Crystal	Symmetry	Theory	Calculated min. direct gap [eV]	measured
AgAsSe2	R-3m	HSE06	1.18	AgAsSe2 (rocksalt (B1), Fm-3m): band gap = 0.9 eV